First-principles data

Task: estimate the DFT (LDA) result for C10CdMn2O10 (P-1, #2).
Answer: computed band gap 3.04 eV

Task: estimate the DFT-HSE06 result for Ba2CoCuN2 (Pmmm, #47) (on the lattice of Ca2CoCuN2).
Answer: computed band gap 0.00 eV

Task: estimate the EAM (force field) result for Zr6W (R-3).
Answer: elastic constant C11 196.3 GPa, elastic constant C12 94.16 GPa, elastic constant C13 64.12 GPa, elastic constant C33 242.7 GPa and elastic constant C44 26.37 GPa

Q: What does optB88-vdW give for MgLaAgSi2 (I-4m2, #119)?
A: The formation energy is -0.47 eV per atom.

Task: estimate the PET-OMat-S+D3(BJ) (machine-learned potential) result for Hf3PtS2Se6 (P2/m, #10) (+0.5% uniaxial strain along [010]).
Answer: volume 22.8 Å³ per atom

Q: What does DFT-HSE06 give for Pb5GeO8 (P-1, #2)?
A: The computed smallest direct gap is 3.433 eV.

Task: estimate the DFT-PBEsol result for FePt5 (Cmmm, #65).
Answer: volume 14.6 Å³ per atom

Q: What does DFT-PBEsol give for YLuCu2Si2 (P-6m2)?
A: The volume is 17.5 Å³ per atom.